Task: estimate the HSE result for BaSr2Lu4O9 [R32].
Answer: formation energy referenced to the R32 phases of Ba3Lu4O9 and Sr3Lu4O9 -5.388 meV atom⁻¹